Simulation summary

Calculations on RbAlSiS4 in I-4 with G0W0@r²SCAN yield a smallest direct quasiparticle gap from G0W0 on top of r2SCAN of 5.88 eV and an energy difference between the lowest direct and fundamental quasiparticle gaps (G₀W₀, r²SCAN starting point) of 0.00 eV. Calculations on Ti2LaLiO6 in R3 with DFT (r2SCAN) yield a computed energy band gap of 3.11 eV.